First-principles data

With DFT-r2SCAN, we obtain for a (110)-oriented film of cadmium selenide CdSe (roughly 9 angstroms thick) an electron affinity of 4.3 eV.

Calculations on a (11-20)-oriented surface of cadmium zinc sulfide CdZnS2 [P3m1] (film 5.9 angstroms in thickness) with DFT-PBE yield an electron affinity of 3.9 eV.

With PBE+D3(BJ), we obtain for a nanosheet of ZrHf2S4Se2 [C2/m] (2L) an electron affinity of 5.2 eV.

As measured, PbTe (cubic, Fm-3m) has an electron affinity of 4.6 eV (298 K). Calculations on a (010)-oriented surface of lead telluride PbTe [P6_3/mmc] (film 7.7 angstroms in thickness) with DFT-r2SCAN yield an electron affinity of 4.0 eV.

Calculations on the (010) surface of Si3Ge [Imm2] (6.4 Å film, hydrogen-capped) with DFT (LDA) yield an electron affinity of 3.9 eV.

Calculations on a (11-20)-oriented surface of scandium indium nitride ScInN2 [R-3m] (film 9.9 angstroms in thickness) with DFT-r2SCAN yield an electron affinity of 3.8 eV.

Calculations on a (010)-oriented surface of hafnium titanium oxide HfTiO4 [P2_12_12] (film 7.6 angstroms in thickness) with DFT-PBE yield an electron affinity of 3.8 eV.

In the lab, BN (cubic, F-43m) shows an electron affinity of -0.3 eV. Calculations on a sheet of BN [Fmm2] (2 layers) with optB88-vdW yield an electron affinity of 2.0 eV.